DFT results

Mn solute at the Σ9(114)[1-10] STGB in fcc Rh, substituting for Rh 1.1 Å from the boundary plane, one solute atom per 1.23 nm² | r2SCAN (remark: this method missed its lab check) | E_seg relative to a substitutional site in bulk Rh (negative if bound) -0.17 eV
P at the Rh/TiN coincidence phase boundary with (111) planes facing each other and Ti-terminated TiN, substituting for Rh 1.0 Å from the interface plane, one solute atom per 1.00 nm², matched at 16:13 surface cells, rotated by 13.9°, TiN strained by -0.4% and -0.4% | r2SCAN (remark: not checked against measurements; an idealized interface, with no sites tried inside the TiN) | E_seg relative to a substitutional site in bulk Rh (negative if bound) -0.14 eV